* 4H-SiC, silicon antisite on the carbon site adjacent to an oxygen interstitial defect (Si_C–O_i), on the quasi-cubic site of C, net spin 1 μB at charge +3 and 0 μB at charge +2: r2SCAN (remark: one charge is never the lowest (negative U); one charge would lose its carrier to a band; such values missed their lab check) full width at half maximum of the emission band at 0 K for electron capture at charge +3 0.40 eV
* m-HfO2, tantalum replacing hafnium adjacent to a hydrogen interstitial defect (Ta_Hf–H_i), net spin 0 μB at charge +2 and 1 μB at charge +1, in a metastable form at charge +1: HISS (remark: one charge is never the lowest (negative U); the pair isn't bound at some charges; the host also self-traps holes; such values missed their lab check) emission FWHM at 0 K for hole capture in charge state +1 0.59 eV
* alpha-Al2O3, tellurium replacing oxygen (Te_O), net spin 1 μB at charge +3 and 0 μB at charge +2, in a metastable form at charge +2: DD-r2SCAN (remark: one charge is never the lowest (negative U); such values missed their lab check) full width at half maximum of the emission band at 0 K for electron capture at charge +3 0.68 eV, emission FWHM at 0 K for hole capture in charge state +2 0.66 eV
* HfZrO4 (Pc), Y on Zr's site next to a vacancy of O, on the O site with 1 Hf + 2 Zr neighbours at a mean 2.11 Å, net spin 0 μB at charge +1 and 1 μB at charge 0: r2SCAN (remark: the host also self-traps holes; such values missed their lab check) emission FWHM at 0 K for hole capture in charge state 0 0.50 eV
* rutile TiO2 (#136), oxygen-site vacancy (V_O), net spin 1 μB at charge +1 and 2 μB at charge 0: HISS (remark: depends on the cell's size; the host also self-traps holes; such values missed their lab check) emission FWHM at 0 K for hole capture in charge state 0 0.64 eV
* wurtzite GaN (#186), silicon replacing gallium adjacent to a hydrogen interstitial defect (Si_Ga–H_i), net spin 1 μB at charge +1 and 0 μB at charge 0: HISS (remark: one charge is never the lowest (negative U); the pair isn't bound at some charges; such values missed their lab check) full width at half maximum of the emission band at 0 K for electron capture at charge +1 0.61 eV
* diamond cubic Si (#227), substitutional gold adjacent to a carbon interstitial defect (Au_Si–C_i), net spin 1 μB at charge 0 and 0 μB at charge -1: HISS (remark: the spin is unsure; the same atoms are lower as another defect; may be a broken-symmetry spin state; such values missed their lab check) full width at half maximum of the emission band at 0 K for electron capture at charge 0 0.12 eV, emission FWHM at 0 K for hole capture in charge state -1 0.11 eV
* beta-Ga2O3, cobalt replacing gallium (Co_Ga), on the Ga site with 6 O neighbours at a mean 2.00 Å, net spin 2 μB at charge 0 and 3 μB at charge -1, in a metastable form at charge 0: HSE06 (remark: a lower electronic state was found; such values missed their lab check) full width at half maximum of the emission band at 0 K for electron capture at charge 0 0.62 eV